compound & symmetry & case & functional & bulk modulus K [GPa] & expt. \\
\hline
Hg$_{2}$Se$_{4}$Sn & No. 82 & - & r2SCAN+rVV10 & 35 & - \\
Ge$_{16}$Ni$_{47}$Rh & No. 139 & - & r²SCAN & 215 & - \\
In$_{3}$Ir$_{2}$ & No. 164 & - & r²SCAN & 150 & - \\
CsCl-type iron monoaluminide & - & no spin & r²SCAN & 198 & FeAl (Pm-3m): bulk modulus = 138 GPa (298 K, isothermal) \\
arsenopyrite-type RuSbTe & P21/c & - & r2SCAN+rVV10 & 120 & - \\
Ba$_{3}$Fe$_{2}$O$_{9}$W & No. 186 & - & r²SCAN & 128 & - \\
InMoTi$_{2}$ & No. 225 & - & r²SCAN & 151 & - \\
Bi$_{4}$Sr$_{3}$ & No. 63 & - & r²SCAN & 35 & - \\
HfB$_{12}$ (hafnium dodecaboride) & No. 225 & - & r²SCAN & 242 & - \\
CdInPSe & No. 160 & - & r2SCAN+rVV10 & 62 & - \\
AgBa$_{6}$P$_{2}$ & No. 162 & - & r²SCAN & 18 & - \\
Ga$_{3}$RhY$_{3}$ & No. 63 & - & r²SCAN & 83 & - \\